According to SevenNet-0 (machine-learned potential), SrGeF6 (Fm-3m) has a bulk modulus of 51 GPa.

At the Stillinger-Weber (force field) level, Cd2Hg2SSe2Te (Amm2) shows a V/N of 28.5 Å3/atom.

According to BEEF-vdW, Pt2AuHg3 (P4/mmm) (under an applied pressure of 3 GPa) has a DOS near E_F (about ±0.2 eV) of 0.319 states/eV per atom.

According to GGA-PBEsol, MoRuRhSi (I4/mmm) has a V/N of 13.3 Å3/atom.